{"compound": "Al3Ga2N4P", "space_group": "Imm2", "method": "PBEsol", "G_VRH [GPa]": 89.79, "Young's modulus (Voigt–Reuss–Hill average) [GPa]": 226.8, "maximum phonon frequency at Γ (simulation cell) [cm-1]": 726.8, "alloy formation enthalpy from the Imm2 parent compounds Al5N4P and Ga5N4P [meV per atom]": -7.549, "ν (Hill average)": 0.263, "empirical Vickers hardness estimate [GPa]": 13.56}
{"compound": "Cd2Sn2Sr", "space_group": "I4/mmm", "system": "on the lattice of SrCd2Ge2", "method": "PBEsol", "mean distance to the closest neighbouring atom [angstrom]": 2.840, "average Sn-site bond length (5 nearest neighbors) [angstrom]": 2.724}
{"compound": "CuNiZn2", "space_group": "P4/mmm", "method": "HSE06", "DOS near E_F (about ±0.2 eV) [states/eV per atom]": 0.319, "average electron speed at the Fermi level [10⁵ m/s]": 8.318}
{"compound": "ordered Zr0.5Ti0.5C", "space_group": "P4/mmm", "method": "WC", "computed band gap [eV]": 0.00}
{"compound": "NiV", "space_group": "P2_1/m", "method": "r2SCAN+rVV10", "DOS near E_F (about ±0.2 eV) [states/eV per atom]": 1.155, "average electron speed at the Fermi level [10⁵ m/s]": 2.595}
{"compound": "ordered AlP0.5As0.5", "space_group": "I-42d", "method": "PBEsol", "remark": "without LO-TO splitting", "maximum zone-center phonon frequency (no LO-TO splitting) [cm-1]": 424}
{"compound": "Cu2InMg3", "space_group": "P4/mmm", "system": "+1.5% biaxial strain in the (001) plane, other dimensions held", "method": "MS0", "DOS near E_F (about ±0.2 eV) [states/eV per atom]": 0.294}
{"compound": "Cu2LaZn3", "space_group": "P6/mmm", "method": "PBEsol", "volume per atom [Å³/atom]": 16.4}
{"compound": "AlB2BaGaO7", "space_group": "R3", "system": "+1.2% uniaxial strain along [11-20]", "method": "PBEsol", "remark": "without LO-TO splitting", "maximum zone-center phonon frequency (no LO-TO splitting) [cm-1]": 1280}
{"compound": "Mg2Se4TeZn3", "space_group": "R3m", "method": "PBEsol", "lowest zone-centre optic mode frequency (negative when imaginary) [cm-1]": 24.49, "κ_l,avg (300 K) [W/mK]": 5.448, "κ_L perpendicular to c at 300 K [W/mK]": 6.601, "direction-averaged lattice contribution to the thermal conductivity at 300 K with every element isotopically pure [W/mK]": 5.656}
{"compound": "Al2LiSc3", "space_group": "P4/mmm", "method": "vdW-DF3-opt1", "volume per atom [Å³/atom]": 19.4}
{"compound": "Ga2PtRuTi2", "space_group": "P-6m2", "method": "PBEsol+DMFT", "maximum long-time d-shell magnetic moment in the paramagnetic phase [μ_B]": 0.194, "largest unscreened (instantaneous) d-shell local moment [μ_B]": 1.591, "mass enhancement factor": 1.193}
{"compound": "AlAs2In2N", "space_group": "Cm", "method": "PET-OMAD-S (machine-learned potential)", "remark": "without LO-TO splitting", "maximum zone-center phonon frequency (no LO-TO splitting) [cm-1]": 670}
{"compound": "AlCZr2", "space_group": "R-3m", "system": "on the lattice of Zr2GaC", "method": "PBEsol", "ρλ figure of merit for basal-plane transport [10⁻¹⁶ Ω m²]": 13.25, "product of resistivity and electron mean free path along the c direction [10⁻¹⁶ Ω m²]": 44.52}
{"compound": "ordered BaSe2.5S0.5", "space_group": "C2", "method": "r2SCAN", "remark": "doubtful", "static relative permittivity": 10.5}
{"compound": "Br4Cl2InSr2Tl", "space_group": "Pm", "method": "PBEsol", "volume per atom [Å³/atom]": 33.0}
{"compound": "HgMnS2", "space_group": "P3m1", "method": "r2SCAN", "magnetic moment [μB/atom]": 1.25}
{"compound": "indium monoselenide", "space_group": "C2/m", "system": "-0.75% biaxial strain in the (100) plane", "method": "DSH", "computed minimum direct energy gap [eV]": 2.252, "observed": "unstrained InSe (rhombohedral, R3m): smallest direct gap 1.35 eV"}
{"compound": "F4K3Tl", "space_group": "Pm-3m", "method": "PET-MAD-S 1.6 (machine-learned potential)", "G_VRH [GPa]": 17.12, "Young's modulus (Voigt–Reuss–Hill average) [GPa]": 44.17, "maximum phonon frequency at Γ (simulation cell) [cm-1]": 187.8, "ν (Hill average)": 0.290, "v_L (polycrystal) [km s⁻¹]": 3.713, "polycrystalline shear wave velocity [km s⁻¹]": 2.020}
{"compound": "O8Si3W", "space_group": "Immm", "method": "MS-B86bl", "remark": "doubtful: it includes the strain energy of another functional's geometry", "formation energy from the elements [eV/atom]": -2.08}
{"compound": "Al5As3In2Sb4", "space_group": "R3m", "system": "at 1 GPa", "method": "HSE06", "computed band gap [eV]": 1.12}
{"compound": "Sr2MnMgO2Se2", "space_group": "Cm", "method": "r2SCAN", "formation energy from the elements [eV/atom]": -2.24}
{"compound": "HgIn2SeTe3", "space_group": "P1", "method": "B1WC", "computed minimum direct energy gap [eV]": 1.265}
{"compound": "Al2InNP2", "space_group": "Imm2", "method": "HSE06", "computed minimum direct energy gap [eV]": 1.777}